Simulation summary

BaMgAsF (P4/nmm), on the lattice of BaMgPF by r²SCAN (remark: without LO-TO splitting) => top zone-centre optical mode 336 cm-1
In2Al4N3P3 (Cm, No. 8) by PET-MAD-S 1.6 (machine-learned potential) => V/N 17 Å3/atom
CTiV (P-3m1), 4 + 4 superlattice by GFN1-xTB (tight binding) => V/N 12 Å3/atom
YLaIrZn (F-43m) by MACE-MPA-0 (machine-learned potential) => bulk modulus B0 84 GPa
MgCdZnO3 (Imm2) by optPBE-vdW => V/N 14 Å3/atom
YGa2Si2 (P-3m1, No. 164) by r2SCAN+rVV10 => V/N 20 Å3/atom
LaRhSi (P4/nmm, No. 129) by SevenNet-0 (machine-learned potential) => elastic stiffness constant C44 14.87 GPa, VRH Poisson's ratio 0.355, longitudinal acoustic velocity (polycrystalline average) 3.491 km/s, shear sound speed (polycrystalline) 1.653 km/s, elastic-constant Debye temperature TD 200.2 K
SrCaLa2Rh (P4/mmm) by r2SCAN+SOC => formation energy -0.3 eV per atom
LaCuAl2Ga (Fmm2, No. 42) by MACE-MPA-0 (machine-learned potential) => highest Γ-point phonon frequency of the simulation cell 300.2 cm-1, LaCuGa3–LaCuAl3 mixing energy (I4mm endmembers as reference) -39.66 meV atom⁻¹
tetragonal platinum(II) sulfide, at 3 GPa by HSE06 => calculated band gap 1.7 eV [lab value: PtS (P42/mmc) at ambient pressure: optical gap = 0.8 eV (298 K)]
KTlCu4Nb2S8 (Pm) by PBEsol => calculated min. direct gap 1.526 eV
Tl2BaCd2O4 (C2/m, No. 12) by HSE06 => formation energy -1.1 eV per atom
YHAt2 (P63/mmc, No. 194) by r2SCAN+D3(BJ) => hole effective mass (harmonic mean over directions) 1.057 mₑ
FeMn4Ge3 (P4/mmm, No. 123) by PBEsol => formation energy 0.0 eV per atom
CsBrF2 (R-3m, No. 166) by vdW-DF-cx => hole effective mass (harmonic mean over directions) 2.362 mₑ, Hill-averaged shear modulus GH 11.45 GPa, VRH Young's modulus 28.91 GPa, elastic stiffness constant C11 32.17 GPa, elastic stiffness constant C12 10.97 GPa
BaGaAlSe4 (P4/nbm, No. 125) by r²SCAN => ρ 4.451 g/cm^3, average nearest-neighbour interatomic distance 2.550 angstrom, unit-cell parameter a 8.115 angstrom, cell length c 6.231 angstrom, average bond length from Se to its 2 closest atoms 2.413 angstrom